Computed values

Compound  Functional  Work of separation (WoS) [J m-2]  Minimum interfacial distance [Å]  Interface dipole [eV]
YInO3(10-10) (P63cm) grown on ScNiSb(110) (F-43m)  r2SCAN+rVV10  1.85  1.93  -0.799